Computed values

Within PET-MAD-S 1.6 (machine-learned potential), CsK2In2I5 (C2/m) is found to have an isotropic aggregate VS of 1.169 km s⁻¹ and an elastic Debye temperature θD of 108.1 K. Within r2SCAN, Cd2Mg2S3Te (R3m) (remark: without LO-TO splitting) is found to have an ω_max(Γ) of 367 1/cm. Within r2SCAN, Li3NbO4 (I4/mmm) (under 4.5 GPa) (remark: without LO-TO splitting) is found to have an ω_max(Γ) of 708 1/cm. Within rVV10, WReSe3Te (P3m1) is found to have an E_form of -0.14 eV atom⁻¹. Eu2GaAl (R3m) was studied in optB86b-vdW+U, where its calculated VBM–CBM gap equals 0.00 eV. Li2InRhO4 (P2/m) was studied in PBEsol (remark: without LO-TO splitting), where its ω_max(Γ) equals 503 1/cm. Within HSE12, LaNi4Ge (Cmmm) is found to have an average volume per atom of 14.5 Å^3/atom. Cd2La2Sb2N (I4/mmm) was studied in r2SCAN+D3(BJ), where its average volume per atom equals 25.4 Å^3/atom. Cu2Ni (Cmcm) was studied in r2SCAN, where its electronic DOS in a window of about ±0.2 eV centered on the Fermi energy equals 0.444 states/eV per atom, its Drude plasma energy ħω_p averaged over directions equals 5.125 eV and its direction-averaged resistivity scaling figure of merit (ρ0λ) equals 10.64 10⁻¹⁶ Ω m². MgCdZn2S4 (I-42m) (uniaxially strained by +0.75% along [110]) was studied in r2SCAN, where its strain energy Es equals 0.279 meV atom⁻¹ and its tension-positive uniaxial stress equals 0.547 GPa. AgCd2InO4 (I-42m) was studied in WC, where its calculated VBM–CBM gap equals 0.00 eV. La2ScGa2 (Immm) was studied in r2SCAN, where its E_form equals -0.52 eV atom⁻¹.